Simulation summary

Compound  Symmetry  Case  Method  DOS within ~0.2 eV of EF [states/eV per atom]
TiMoCo6  P-6m2  +1.2% biaxial strain in the (0001) plane  LDA  1.037